GaN(0001):OH(0.75 ML)+H2O(0.25 ML) on top Ga atoms, recoil ejection of N from the surface, primary knock-on atom N, 2.95 Å deeper than the outermost atom, 4 N–Ga bonds to the slab, directed along the normal toward vacuum, 1.05 nm² cell, 0 K | r2SCAN meta-GGA | mean length of its N-Ga bonds to the surface (before the kick) 1.96 Å | Bader charge of the kicked N (before the kick) -1.59 e | mean Bader charge of the Ga bonded to it (before the kick) 1.66 e